DFT results

r2SCAN meta-GGA gives tetragonal Ta$_2$MoPd$_9$ intermetallic in No. 123 a net magnetization of 0.34 μB per atom.
HSE06 hybrid DFT predicts that trigonal Ca$_3$Au$_2$Zn$_2$Sb$_4$ (calcium gold zinc antimonide) in No. 164 has a computed bandgap of 0.00 eV.